{"formula": "wurtzite Al0.75Sc0.25N with Y on 8.33% of the cation sites", "case": "(0001) film at -1% biaxial strain, one quasi-random Al32Sc12Y4N48 cell, single domain", "xc": "LDA", "remark": "the same calculation in r2SCAN+rVV10 missed its lab check", "out-of-plane d33,f of a substrate-clamped film [pm/V]": 10.37}
{"formula": "wurtzite-type AlN with yttrium substituted on 33.3% of the cation sites", "case": "(0001) monodomain film, in-plane biaxial strain +3%, a single quasi-random Al32Y16N48 configuration", "xc": "LDA", "remark": "the same calculation in r2SCAN+rVV10 missed its lab check", "out-of-plane d33,f of a substrate-clamped film [pm/V]": 14.75}
{"formula": "wurtzite Al0.75Sc0.25N:O with 6.25% anion-site substitution and 2.08% of cation sites vacant for charge compensation", "case": "(0001) monodomain film, in-plane biaxial strain -2%, a single quasi-random Al35Sc12N45O3 configuration", "xc": "PBEsol", "remark": "the same calculation in r2SCAN+rVV10 missed its lab check", "out-of-plane d33,f of a substrate-clamped film [pm/V]": 5.92}
{"formula": "polar orthorhombic (Pca21) HfO2 with Si on 6.25% of the cation sites", "case": "(111) film at -1% biaxial strain, one quasi-random Hf30Si2O64 cell, single domain, axis 1 the long one and 3 along the polarization as counted from fluorite", "xc": "r²SCAN", "remark": "not checked against measurements; the polar phase is strongly distorted", "out-of-plane d33,f of a substrate-clamped film [pm/V]": -4.19}
{"formula": "polar orthorhombic (Pca21) HfO2 with Y on 6.25% of the cation sites and compensating vacancies on 1.56% of the O sites", "case": "single-domain (001) epitaxial film at -1% in-plane biaxial strain, single Hf30Y2O63 SQS, 1 ∥ long axis, 3 ∥ polarization defined relative to the fluorite phase", "xc": "LDA", "remark": "not checked against measurements", "out-of-plane d33,f of a substrate-clamped film [pm/V]": -2.87}
{"formula": "polar orthorhombic (Pca2_1) Hf0.5Zr0.5O2, Mo on 12.5% of cation sites, compensating cation vacancies on 6.25% of cation sites", "case": "fully relaxed (zero stress), one Zr14Hf12Mo4O64 SQS realization, single ferroelectric domain, Voigt axes 1 ∥ long lattice vector and 3 ∥ P counted from fluorite", "xc": "PBEsol", "remark": "not checked against measurements; functionals disagree widely", "clamped-film piezoelectric coefficient d33,f along c [pm/V]": -3.01}
{"formula": "wurtzite-type AlN with gadolinium substituted on 16.7% of the cation sites", "case": "(0001) monodomain film, in-plane biaxial strain -3%, a single quasi-random Al40Gd8N48 configuration", "xc": "PBEsol", "remark": "the same calculation in r2SCAN+rVV10 missed its lab check", "out-of-plane d33,f of a substrate-clamped film [pm/V]": 3.18}
{"formula": "polar orthorhombic (Pca21) Hf0.5Zr0.5O2 with Mg on 6.25% of the cation sites and compensating vacancies on 3.12% of the O sites", "case": "single-domain (001) epitaxial film at -2% in-plane biaxial strain, single Hf15Zr15Mg2O62 SQS, 1 ∥ long axis, 3 ∥ polarization defined relative to the fluorite phase", "xc": "r²SCAN", "remark": "not checked against measurements", "out-of-plane d33,f of a substrate-clamped film [pm/V]": 0.50}